crystal	method	remark	result
Ni diffusion along the Σ9 (114)[1-10] symmetric tilt grain boundary in bcc W	r2SCAN meta-GGA	this method missed its lab check	Q ∥ [1-10] (incl. any defect formation) 1.91 eV
Al lattice diffusion in face-centred cubic Cu	r2SCAN meta-GGA	this method missed its lab check	activation enthalpy of diffusion, including any defect formation enthalpy 1.88 eV
N diffusion in bulk bcc Mo	RPBE	the same calculation in r2SCAN missed its lab check	activation enthalpy of diffusion, including any defect formation enthalpy 0.68 eV